DFT results

Ca₄AsSbO (I4mm) (+0.8% (100) biaxial strain) was studied in PBEsol+D3, where its volume per atom equals 24 Å3/atom. Within SOGGA, ZrFeIrIn (F4̄3m) is found to have a volume per atom of 16 Å3/atom. Within LAK, MoMn2Al (Fm-3m) (remark: doubtful) is found to have a volume per atom of 15 Å3/atom. Within DFT-PBEsol, Be₂PN₃ (Cmc2₁) (under an applied pressure of 2.5 GPa) is found to have a volume per atom of 8 Å3/atom. TiRhCu₂Al₈ (P422) was studied in PET-OMat-S (machine-learned potential), where its volume per atom equals 16 Å3/atom. Within PBEsol+D3(BJ), ordered Cs₁.₅Rb₀.₅Se (P4̄m2) is found to have a volume per atom of 44 Å3/atom. Within optB88-vdW, Ga3BN3P (P3m1) is found to have a volume per atom of 12 Å3/atom. Be₃ZnTe₄ (P4̄3m) was studied in PET-OMAD-S+D3(BJ) (machine-learned potential), where its volume per atom equals 23 Å3/atom. ZrNi₂Zn₃ (P6/mmm) was studied in DFT-r2SCAN, where its volume per atom equals 14 Å3/atom. FrK₃Cl₄ (Cmmm) was studied in r2SCAN+SOC, where its volume per atom equals 35 Å3/atom. Within SevenNet-l3i5 (machine-learned potential), WMo₂CoRu (Fmm2) is found to have a volume per atom of 15 Å3/atom. Mn2InAl (P4/mmm) was studied in DFT-PBEsol, where its volume per atom equals 14 Å3/atom.